Crystal	Symmetry	System	Theory	WF [eV]
Gd3SnO	Pm-3m	(110) surface	r2SCAN+rVV10	3.19
antiperovskite AlLa3N (110)	-	-	r²SCAN	2.15
ThCu4Zn2	I4/mmm	(112) surface	r²SCAN	3.74
La3Ni3Ga	Cmcm	(021) surface, no spin	r²SCAN	2.55
Zr5Ga3C	P63/mcm	(11-20) surface	r²SCAN	4.44
IrW2Ti8 (51-1)	C2/m	-	r²SCAN	4.44
NiLa2O4 (103)	I4/mmm	spin-unpolarized	r²SCAN	4.60
HfCoAs	Pnma	(210) surface, no spin	r²SCAN	4.14
Cu8As (110)	Cmcm	-	r²SCAN	4.58
Zr5CSb3	P63/mcm	(0001) surface	r²SCAN	3.26
B2 ReTi (211)	-	-	r²SCAN	4.11
SnNi2P (100)	Pnma	spin-unpolarized	r²SCAN	4.53